Calculated properties

Within SCAN, HfTaNb₄B₈ (C2/m) (remark: doubtful: it includes the strain energy of another functional's geometry) is found to have an enthalpy of formation of -0.83 eV per atom.